Computed values

PBEsol run on ScInN2 (space group R-3m), -2.4% biaxial strain in the (10-10) plane finished: longitudinal sound speed in the polycrystalline material = 7.583 km/s, aggregate shear-wave velocity VS = 4.283 km/s, elastic-constant Debye temperature TD = 629.1 K